{"formula": "gaseous HfEt(NMe2)", "case": "name: (dimethylamido)(ethyl)hafnium", "xc": "ωB97M-V//ωB97X-D3(BJ)", "remark": "more diffuse functions might bind the anion more", "Hf 5d share of the extra electron's orbital in the relaxed anion [%]": 89, "share of the extra electron's orbital in the relaxed anion that lies outside the free atoms' occupied shells [%]": 9, "root-mean-square radius of the extra electron's orbital in the relaxed anion [Å]": 1.8}
{"formula": "4H-SiC", "case": "vacancy-boron pair (Vac_C–B_Si), 4H polytype, charge 0, spin 1/2, on the hexagonal site of C and the quasi-cubic site of Si, about Cs symmetry, nucleus: Si with 3 C at 1.88 to 1.93 Å, 3.11 Å from the atom with the most spin, mean of 2 alike", "xc": "HSE06", "remark": "the isotropic part lacks core polarization", "isotropic ²⁹Si hyperfine coupling a [MHz]": -54.2, "axial ²⁹Si hyperfine coupling b (A∥ = a + 2b) [MHz]": -9.15}